Formula	Symmetry	Method	Shear modulus [GPa]	Young's modulus [GPa]	Poisson ratio	Density [g/cm³]	Hydrostatic bulk modulus [GPa]	Universal anisotropy index	observed
Ca2Cu2Al3	C2/m, monoclinic	DFT-r2SCAN	43.3	106	0.22	3.49	62.0	0.53	-
oldhamite (calcium sulfide)	-	DFT-r2SCAN	43.3	105	0.21	2.59	61.5	0.24	density 2.59 g/cm³ (oldhamite, cubic), bulk modulus 64 GPa